DFT results

## GaP (gallium phosphide), vacant phosphorus site next to silicon incorporated on the gallium sublattice (Va_P–Si_Ga), charge -1, spin 1/2, about C1 symmetry, nucleus: P with 4 Ga at 2.35 to 2.40 Å, 2.4 Å from the atom with the most spin, mean of 2 alike
PBEsol on HSE06 geometries results
remark: a lower, rearranged state exists; the isotropic part lacks core polarization; in a test radical the isotropic part was over 25% off the all-electron value
isotropic hfcc a(³¹P): 94.3 MHz
³¹P dipolar HFC A_dip (A∥ = A_iso + 2A_dip): 11.4 MHz

## antiferrodistortive strontium titanate, silver incorporated on the titanium sublattice (Ag_Ti), spin-polarized, total moment 1 μB at charge state 0 and 2 μB at charge state -1
HISS results
remark: one charge is never the lowest (negative U); depends on the cell's size; may include a distortion of the host itself; such values missed their lab check
classical (Franck-Condon) emission energy for radiative electron capture at charge 0: 1.63 eV
vertical photoionization energy for electron emission from charge state -1: 4.05 eV
vertical photoionisation energy for hole release from charge state 0: 2.43 eV

## amorphous gallium-zinc oxide (1:2 Ga:Zn), O atom (of a hydroxyl; neighbours Ga at 1.91 Å (which has 4 O), Zn at 2.02 Å (4 O); H at 0.984 Å; 0.98 Å from the defect) at interstitial H (charge +1; as a hydroxyl; nearest metals Ga at 2.5 Å, Zn at 2.5 Å, Zn at 2.8 Å, Ga at 3.0 Å and Zn at 3.3 Å)
r2SCAN ΔSCF results
remark: a learned potential made the glass; includes a lasting rearrangement of the glass; without the cell's charged background, about 0.2 eV higher per unit of positive charge
O 1s core-level binding energy shift relative to the O average in the defect-free film: 1.36 eV

## pristine (1-102) face of the α polymorph of Al2O3, ordered monolayer of the sulfonic acid C8H18O3S (R-SO3H → RSO3* + H*, R = octyl, H* on a surface anion), surface density 4.11 molecules per nm², 1 in each cell
r2SCAN+rVV10 on rev-vdW-DF2 geometries results
remark: this kind of calculation missed its lab check; such changes were mostly too negative
work function change upon coating (vacuum level shift, no band bending): -1.00 eV

## Si0.5Ge0.5(100)-(2×1):H surface (initially one H per dimer atom) with HCl added at a coverage of 0.8 nm⁻², recoil ejection of SiCl from the surface, one trajectory at a recoil energy of 8.763 eV, collective outward-normal kick to SiCl, 1 Si-Si and 2 Si-Ge surface bonds, Si 1.93 Å below the highest atom, 1.22 nm² cell, 0 K
r2SCAN molecular dynamics results
SiCl displacement along the outward normal at t = 10.02 fs: 0.51 angstrom
SiCl displacement along the outward normal at t = 20.92 fs: 1.00 angstrom
SiCl displacement along the outward normal at t = 35.04 fs: 1.54 angstrom
SiCl displacement along the outward normal at t = 50.44 fs: 2.02 angstrom
SiCl displacement along the outward normal at t = 70.24 fs: 2.54 angstrom
SiCl displacement along the outward normal at t = 92.24 fs: 3.03 angstrom

## amorphous indium-gallium oxide (3:1 In:Ga), Ga atom (bonded to 4 O at 1.81 to 1.96 Å), undefected host, quenched structure no. 8
DFT (r2SCAN) results
remark: such values missed their lab check; a learned potential made the glass
quadrupole interaction constant C_Q of the ⁷¹Ga nucleus: 27.8 MHz
asymmetry η_Q of the quadrupole coupling tensor: 0.09

## vacancy-compensated Ho-doped Pca2₁ HfO2, Ho on 12.5% of cation sites and vacancies on 3.12% of O sites, zero pressure, single Hf28Ho4O62 SQS realization, uniform (no nucleation or domain walls) switching via Pbcm with through-plane O displacement past the cations
DFT (r2SCAN) results
remark: the same calculation in r2SCAN+rVV10 missed its lab check; real films switch at far lower fields
intrinsic switching field from the maximum slope of the energy path, forward: 24.2 MV/cm
backward intrinsic coercive field (maximum-slope estimate from the switching path): 30.6 MV/cm

## aqueous-phase scission of the silicon–germanium bond in Si(GeH3)(OH)2-GeH3 (a molecular model for SiGe) by the HF2⁻ ion, microsolvated by 2 extra waters, 1 mol/L etchant, associative route
PBE0-D3(BJ)/SMD//B3LYP-D4 results
remark: this method missed its lab check; ωB97M-V's barriers for Ge and SiGe are far above those from measured etch rates
ΔG‡ at 25 °C (maximum rise in G from the reactants or any prior minimum): 51.7 kJ mol⁻¹
log₁₀(k_TST/s⁻¹) per bond (25 °C, [etchant] = 1 M): 3.7

## O3 on Ru(0001) with 1.3 hfac nm⁻² preadsorbed, 1.59 nm² cell, hfac: hexafluoroacetylacetonate
rev-vdW-DF2 results
remark: an adsorbed state may be short-lived; only a state on top of the layer, and a chemisorbed one may have been missed; it may split as it lands
d_max(O-O) within the adsorbate: 1.29 angstrom

## Al(CH3)2Cp adsorbed on Al-terminated NiAl(100)
detailed balance with unit sticking on RPBE//rev-vdW-DF2 results
remark: the same calculation in rev-vdW-DF2 missed its lab check on binding energies; an adsorbate's ring lies on the surface, and has nearly left its metal
log10(k_des/s⁻¹) at 200 °C: 7.7
log10(k_des/s⁻¹) at 300 °C: 9.9
log10(k_des/s⁻¹) at 400 °C: 11.4

## aqueous PAA oxidation of the Si-C bond of SiF3-CH2SiH3, cluster model of SiC or SiCO, 3 extra explicit H2O, [etchant] = 1 M, multistep oxidation pathway
ωB97M-V/C-PCM//B3LYP-D4 results
remark: this method missed its lab check; probably too high, as this functional overestimates saddles with a long O-O bond
Gibbs energy of the second transition state relative to the separated reactants (C-O forms, Si-C breaks and O-O breaks, 25 °C): 147.2 kJ/mol

## zinc-blende boron phosphide (F-43m), calcium incorporated on the boron sublattice (Ca_B)
DFT (r2SCAN) results
N_unpaired (q = +1): 0.0
N_unpaired (q = 0): 1
N_unpaired (q = -1): 0.0
local magnetic moment on the Ca atom in charge state 0, within its PAW sphere: 0.01 Bohr magnetons

## β-Si3N4(0001) surface with 6.0 NH2/nm² and 6.0 NH/nm², reaction N-H* + B(NMe2)3 → N-B(NMe2)2* + HNMe2 (first ligand exchange), in-plane supercell area of 1.50 nm²
r2SCAN+rVV10 results
E_HOMO (slab, vs. vacuum, before reaction): -4.24 eV
pre-reaction slab LUMO (vs. vacuum): -0.54 eV
Δμ_z per cell at the TS relative to the surface before reaction (z along the outward normal): -0.25 e Å

## rutile magnesium fluoride (P42/mnm), gold incorporated on the magnesium sublattice (Au_Mg)
hybrid DFT (HSE06) results
ZPL energy for hole capture by the -1 charge state: 5.37 eV
Franck–Condon shift for hole capture at charge -1: 1.71 eV
mean phonon energy ħω for hole capture at q = -1: 57 meV
lower limit of the Huang-Rhys parameter for hole capture at q = -1: 30.0
classical hole capture barrier from the configuration coordinate diagram (initial charge -1): 1.95 eV
luminescence band maximum for radiative capture of a hole by the defect with charge -1: 3.66 eV

## ferroelectric Pca21-phase Hf0.5Zr0.5O2 with uncompensated V_O (3.12% of O sites), (111) epitaxial film, biaxial strain of +2%, alloy modelled by one Hf16Zr16O62 SQS, spatially uniform switching by oxygen transit through the metal planes, via Pbcm
DFT (PBEsol) results
remark: the same calculation in r2SCAN+rVV10 missed its lab check; real films switch at far lower fields
intrinsic switching field from the maximum slope of the energy path, forward: 15.6 MV/cm
backward intrinsic coercive field (maximum-slope estimate from the switching path): 15.9 MV/cm

## RuSi (ruthenium monosilicide) (Pm-3m), vacancy-mediated migration of niobium, Ru-substitutional, in a pair with V_Ru, rich limits at Δμ_i = 0 or zero vacancy formation energy, whichever is reached first, without other compounds
DFT (r2SCAN) results
remark: this method missed its lab check; may not be converged with the cell's size; an upper bound; diffusion in real samples may be far faster
Q with thermal equilibrium vacancies (Ru-rich limit): 4.38 eV
Q with thermal equilibrium vacancies (Si-rich limit): 4.11 eV

## amorphous gallium-zinc oxide (1:5 Ga:Zn), Ga atom (bonded to 4 O; 3.25 Å from the defect) at an O vacancy (charge +2; the missing O was bonded to 1 Ga and 3 Zn; nearest metals Ga at 2.0 Å, Zn at 2.1 Å, Zn at 2.6 Å, Zn at 2.7 Å and Ga at 3.2 Å)
DFT (r2SCAN) results
remark: such values missed their lab check; a learned potential made the glass
quadrupole interaction constant C_Q of the ⁷¹Ga nucleus: 27.3 MHz
asymmetry η_Q of the quadrupole coupling tensor: 0.32

## C-type yttrium oxide, manganese diffusing interstitially, path: the lowest for long-range travel, charge +3
DFT (PBEsol) results
remark: depends on the cell's size; a rival form or path lies close; the supercell may bias an open shell's anisotropy; not checked against measurements
lowest slope of migration energy vs. tensile biaxial strain in the (001) plane among hop orientations: -118 meV/%
highest slope of migration energy vs. tensile biaxial strain in the (001) plane among hop orientations: 161 meV/%
lowest (signed) strain coefficient of the migration energy among orientations, under uniaxial tension along [110]: -132 meV/%
upper limit over orientations of the slope of hopping barrier versus tensile strain, uniaxial loading along [110]: 133 meV/%

## product-complex minimum on the gas-phase potential energy surface for the protolysis SiF2(NH2)2 + NH3 → SiF(NH2)3 + HF, spin singlet
r2SCAN-D4//ωB97X-D3(BJ) results
remark: not checked against measurements
relative enthalpy at 298 K (vs. separated reactants): 44.5 kJ mol⁻¹

## diffusion of the pair of substitutional Si and a vacancy on Al sites in bulk CsCl-type IrAl
RPBE results
remark: not checked against measurements
energy barrier for migration: 2.32 eV

## YF3(010) with a single YF3 unit added, reaction Y* + 3 F* + 2 Hacac(g) → YF(acac)2(g) + 2 HF(g) at the added Y atom (originally bonded to 6 F), surface area of 1.66 nm² per cell
r2SCAN+rVV10 results
remark: this method missed its lab check on which materials etch
energy change of the overall reaction per etched atom: 2.28 eV

## threefold-coordinated Si with two O and one Si neighbours and an unpaired dangling bond, near the SiO2/Si(111) interface, 1.4 Å into the amorphous SiO2 from interface 1, total charge 0, reaction: Si• + HF → Si-F + H
r2SCAN + harmonic transition-state theory results
remark: one path at one site in one model; the released atom ends up bonded, not free; only H's modes are counted, with one too many at the saddle; no tunnelling; not checked against measurements
forward H/D kinetic isotope effect at 125 °C: 1.1
forward H/D kinetic isotope effect at 400 °C: 1.1

## Ni2Si (Pnma), Nb on Si's site
DFT (r2SCAN) results
remark: not checked against measurements
heat of solution of niobium (references: bulk Nb and bulk Si): 1.86 eV

## α-cristobalite SiO2(101) with 4.9 single silanols per nm², reaction O-H* + AlMe2Cl → O-AlMe2* + HCl (first ligand exchange), 1.63 nm² cell
rev-vdW-DF2//r2SCAN+rVV10 results
remark: r2SCAN+rVV10 missed its lab check on barriers
activation barrier (largest energy increase from a minimum to a saddle): 0.59 eV
ΔE‡ relative to separated reactants: -0.70 eV
reverse barrier from an intermediate: 0.49 eV
maximum rise in energy from any state to a later one on the full reaction and desorption profile: 0.60 eV

## the reaction IrCp(CO)2* → Ir(cyclo[CCHCHCHCH])(CO)2* + H* on Ir(211) precovered with 7.7 O per nm², 1.82 nm² cell
RPBE//rev-vdW-DF2 results
remark: an adsorbed state may be short-lived; further bonds break past the saddle; the reactant is unbound in this method, so this means little
energy barrier for the surface reaction from the adsorbed initial state: 0.73 eV

## hydrolysis of Si(OSiH3)3–OH (a cluster mimicking SiO2) at the Si–O bond promoted by HF(aq), microsolvated by 3 extra waters, 1 mol/L etchant, associative route
r2SCAN-D4/SMD//B3LYP-D4 results
remark: this method missed its lab check
ΔG‡ at 25 °C (maximum rise in G from the reactants or any prior minimum): 71.5 kJ mol⁻¹
log₁₀(k_TST/s⁻¹) per bond (25 °C, [etchant] = 1 M): 0.3

## GaAs (110) surface, otherwise clean, reaction H* + H* → H2(g) (recombinative desorption) at two bonded surface atoms (In-H and As-H), A = 1.35 nm² per surface cell
r2SCAN+rVV10 results
zero-point energy difference between transition state and initial state: -0.08 eV
change in the reaction energy on including ZPE, with the products fully separated: -0.09 eV

## monoclinic hafnium oxide (P21/c), titanium incorporated on the hafnium sublattice next to nitrogen incorporated on the oxygen sublattice (Ti_Hf–N_O), charge 0, spin 1/2, on the O site with 3 Hf at a mean 2.08 Å, about C1 symmetry, nucleus: O with 3 Hf at 2.13 to 2.22 Å and 1 Ti at 2.29 Å, 2.89 Å from the atom with the most spin
DD-PBE0 on HSE06 geometries results
remark: this charge is never the stable one
isotropic ¹⁷O hyperfine constant A_iso: -7.76 MHz
anisotropic ¹⁷O hyperfine coupling constant b (A∥ = a + 2b): -3.07 MHz
C_Q(¹⁷O): -1.30 MHz
Voronoi spin population of the atom: 0.018 electrons

## bare TiN(100), N atom (bonded to 2 C and Sn; N-C 1.44 Å, N-Sn 2.02 Å) of intact adsorbed Sn(NMe2)4, coverage 0.86 per nm²
RPBE ΔSCF on r2SCAN+rVV10 geometries results
remark: not checked against measurements; at best metastable, as a reacted form is lower; the hole is probably overscreened in this small cell; a charge-transfer final state, so the main line may lie higher
work-function-corrected N 1s binding energy shift (adsorbate-free surface Φ added) from N bonded to 2 C and Sn in tetrakis(dimethylamido)tin(IV) vapour: -1.28 eV

## excess Mg atom in non-crystalline Nb2O5, net charge +2, Fermi energy at midgap, cell average over ground-state sites
DD-PBE0 on r2SCAN geometries results
remark: not checked against measurements; a learned potential made the glass; the glass settled further in some cells
solution energy relative to an isolated Mg atom: -7.18 eV

## cyclo[C(CH2O)CHCHCHCH]* + * → cyclo[C(CHO)CHCHCHCH]* + H* over Pt(111)
harmonic transition-state theory on rev-vdW-DF2 results
remark: this method missed its lab check on barriers
lg(k_fwd/s⁻¹) at 200 °C: 11.0
lg(k_fwd/s⁻¹) at 300 °C: 11.4
lg(k_fwd/s⁻¹) at 400 °C: 11.7
common logarithm of the rate constant of the back reaction in s⁻¹ per site, at 300 °C and unit coverages: 5.5

## amorphous indium-gallium oxide (1:1 In:Ga), In atom (bonded to 5 O at 2.00 to 2.34 Å), undefected host, quenched structure no. 6
DFT (r2SCAN) results
remark: such values missed their lab check, which had only other elements; a learned potential made the glass
¹¹⁵In NQCC (C_Q): -303 MHz
asymmetry η_Q of the quadrupole coupling tensor: 0.67